DFT results

amorphous-phase InGaZnO4, O atom (bonded to 2 In, 1 Ga and 1 Zn; 3.63 Å from the defect) at an O vacancy (charge 0; the missing O was bonded to 3 In and 1 Ga; nearest metals Ga at 1.8 Å, In at 2.0 Å, In at 2.3 Å, In at 2.6 Å and Ga at 3.6 Å)
functional: r2SCAN
remark: not checked against measurements; a learned potential made the glass; it may ionize in a larger cell; with the core hole its sign may differ
initial-state contribution to the O 1s binding energy shift from the average over O atoms in the defect-free film: 0.02 eV
defect-induced initial-state shift in the O 1s binding energy of the same atom: 0.07 eV